Calculations on an O atom (neighbours Zn at 1.83 Å (which has 3 O), Ga at 1.84 Å (4 O), In at 2.15 Å (6 O); 3.07 Å from the defect) at an O vacancy (charge +2; the missing O was bonded to 1 Ga and 3 Zn; nearest metals Ga at 2.3 Å, Zn at 2.6 Å, Zn at 3.1 Å, Zn at 3.5 Å and Ga at 3.6 Å) in amorphous InGaZnO4 of low density (5.53 g/cm³) with r2SCAN meta-GGA (remark: such values missed their lab check; a learned potential made the glass) yield an electric quadrupole coupling constant C_Q of the O-17 nucleus of 3.85 MHz and an asymmetry parameter η of the electric field gradient tensor of 0.64.
With r2SCAN+rVV10, we obtain for an O atom (in C4H8O; bonded to C, and to Si of the surface) of reacted butanal (inserted into a surface Si-O bond) on dried amorphous SiO₂ surface with strained, exposed Si and a free OH density of 1.4 nm⁻² (surface concentration Γ = 0.69 nm⁻²) (remark: one small patch, and a learned potential made the glass; the surface is metastable, as it has a lower form; other products may be lower) an O-C bond distance of 1.43 Å, a r(O_ads–Si_surf) of 1.63 Å and a z − z(top heavy atom of the adsorbate-free surface) of -1.7 Å.
With r2SCAN ΔSCF on r2SCAN+rVV10 geometries, we obtain for an In atom (in CH3In; bonded to C, and to 3 Ru of the surface) of reacted InMe3 (split into CH3In (on Ru) and 2 × CH3 (on Ru)) on Ru(0001)-p(2×2)-O (θ = 1/4, hcp sites) (surface concentration Γ = 0.99 nm⁻²) (remark: not checked against measurements; other products may be lower) a core-level In 3d5/2 binding-energy shift (relative to In bonded to 3 C in gaseous InMe3, after adding the adsorbate-free surface's work function) of -1.28 eV, an initial-state part of the In 3d5/2 shift (relative to In bonded to 3 C in gaseous InMe3, after adding the adsorbate-free surface's work function) of 1.86 eV and a final-state (screening) part of the In 3d5/2 shift (relative to In bonded to 3 C in gaseous InMe3, after adding the adsorbate-free surface's work function) of -3.14 eV.